crystal, symmetry, case, functional, remark, surface energy [J m-2]
SrNi2Si2N, I4/mmm, "(100) surface, 5.7 Å film", vdW-DF2, doubtful: it includes the strain energy of another functional's geometry, 1.14
VTi₃C₂N₂(0 1 0) surface, Cm, 4.5 Å thin film, r2SCAN meta-GGA, -, 3.33
Sn₃Cu₂Au(101̄0) surface, P3̄m1, 10.9 Å thin film, r2SCAN meta-GGA, -, 0.80
YZrBi, I4/mmm, "(100) surface, 4.3 Å film", DFT (PBEsol), -, 1.36
AlIn₂As₃(1 1 0) surface, C222₁, 11.3 Å thin film, PET-OMAD-S (machine-learned potential), -, 0.81
AgRu₅Sc₆(0 0 1) surface, Immm, 13.5 Å thin film, SevenNet-0 (machine-learned potential), -, 1.49
orthorhombic ZnSnN2, Pna21, "(010) surface, 10.1 Å film", LAK, doubtful: it includes the strain energy of another functional's geometry, 1.62
Mg₃SSe₂(0 1 0) surface, Cc, 12.4 Å thin film, DFT-LDA, doubtful: it includes the strain energy of another functional's geometry, 0.68
ScHf4N4, I4/m, "(001) surface, 4.5 Å film", BLYP, doubtful: it includes the strain energy of another functional's geometry, 1.21
IrZr₂P(0 1 0) surface, P2₁/m, 7.6 Å thin film, HSE06 hybrid DFT, doubtful: it includes the strain energy of another functional's geometry, 1.99
CdRb₂Cl₂Br₂(1 0 0) surface, I4/mmm, 10.4 Å thin film, r2SCAN meta-GGA, -, 0.19
Ga₂V₃(1 0 0) surface, P4/mbm, 9.8 Å thin film, PET-OMat-S (machine-learned potential), -, 2.28
PtRh(101̄1) surface, R3̄m, 7.0 Å thin film, PET-MAD-S 1.6 (machine-learned potential), -, 2.17
Sn₆Cu₃AuCo₂(112̄0) surface, P312, 3.5 Å thin film, DFT-LDA, doubtful: it includes the strain energy of another functional's geometry, 1.12
Au₄NiY₅(1 0 1) surface, P4/mmm, 10.3 Å thin film, HSE06 hybrid DFT, doubtful: it includes the strain energy of another functional's geometry, 1.19
Ni₂PdTi₂(1 0 0) surface, P4/mbm, 6.7 Å thin film, DFT (PBEsol), -, 2.44
SnCuZr(112̄0) surface, P6̄m2, 6.6 Å thin film, HISS, doubtful: it includes the strain energy of another functional's geometry, 1.62
CaAl2Si2-type BaMg2As2, P-3m1, "(11-20) surface, 8.9 Å film", PET-OMat-S (machine-learned potential), -, 0.61
Ag₂Te₂Se(1 0 0) surface, C2/m, 10.4 Å thin film, HSE06 hybrid DFT, doubtful: it includes the strain energy of another functional's geometry, 0.26
AuZr(1 1 0) surface, P4/mmm, 10.7 Å thin film, HSE06 hybrid DFT, doubtful: it includes the strain energy of another functional's geometry, 1.47
Pt₃Mn(0001) surface, P6₃/mmc, 4.5 Å thin film, PET-OMat-S (machine-learned potential), -, 1.45
Sn₄NiPd(0 1 0) surface, P2₁/c, 7.0 Å thin film, HSE03, doubtful: it includes the strain energy of another functional's geometry, 0.60
Ag₂Mg₄Ca(0 0 1) surface, P4₂/mnm, 11.3 Å thin film, DFT-LDA, doubtful: it includes the strain energy of another functional's geometry, 1.05
ZnCu₂Sc₂(1 0 0) surface, P4/mbm, 10.5 Å thin film, MACE-MPA-0 (machine-learned potential), -, 1.29